DFT results

Formula	Space group	Functional	Remark	Net moment [μB/atom]
tetragonal VHfN2	I41/amd, no. 141	SOGGA	not the ground state	0.20